Calculated properties

Formula	Symmetry	System	Functional	Result	expt.
Th2SCl2	R-3m	-	r²SCAN+rVV10	V/N 26.1 Å^3/atom	-
Mo4N8Zn2Zr	P2/c	temperature: 300	DFT-r2SCAN	maximum directional lattice thermal conductivity at 300 K from the Boltzmann transport equation with r2SCAN 13.64 W/(m·K); κ_L (avg., isotopically pure, 300 K, r2SCAN-BTE) 11.42 W/(m·K); τ_4ph⁻¹/τ_tot⁻¹ for heat-carrying modes (r2SCAN-BTE, T = 300 K) 11.9 %; phonon MFP at 50% of cumulative κ_L at 300 K from the Boltzmann transport equation with r2SCAN 16.7 nm; BTE-calculated LTC along the a axis at 300 K using r2SCAN 4.72 W/(m·K); BTE-calculated b-direction phonon thermal conductivity κ_ph at 300 K in r2SCAN 13.06 W/(m·K)	-
BaN2Zn2	I41/amd	temperature: 600, bands: hse06, carriers: holes, doping: 19	strained cells' stresses (r²SCAN)	longitudinal modulus C_L as entered in AMSET 102 GPa	-
GeN4SiZn2	P21	temperature: 300, grain: 20, mass of: Si, mass: 72.6	Boltzmann equation in r²SCAN, with Si's mass set to 72.6	Tr(κ_ph)/3 at T = 300 K from the phonon Boltzmann equation at the r2SCAN level, with one atomic species assigned a different mass 56.61 W/(m·K); largest eigenvalue of κ_lat (r2SCAN, phonon BTE, T = 300 K, one element's mass altered) 61.66 W/(m·K); κ_lat along the lowest-conductivity axis (T = 300 K, BTE, r²SCAN, mass of one atomic species changed) 53.81 W/(m·K); κ_lat anisotropy ratio (max/min) at 300 K from the r2SCAN phonon BTE with mass substitution on a single element 1.15; isotopically pure average lattice thermal conductivity at 300 K (r2SCAN, BTE, one element's mass changed) 59.79 W/(m·K); average frequency-normalised phonon broadening at 300 K from Boltzmann transport in r2SCAN with a modified mass for one element 0.75 %	-
SnWO4 (tin tungstate)	P21/c	-	DFT-r2SCAN	formation energy per atom -1.98 eV/atom	SnWO4 (phase not stated): formation enthalpy -1163 kJ/mol (298 K)
C3ReW2 (01-12) surface	R32	-	DFT-r2SCAN	surface formation energy 3.81 J/m^2	-
Li2MgSe2	P42/nmc	-	r²SCAN+rVV10	V/N 21.0 Å^3/atom	-
BiGaMg2O6	R3	-	DFT-HSE06	computed minimum direct band gap 2.81 eV; computed E_g (with SOC) 2.73 eV	-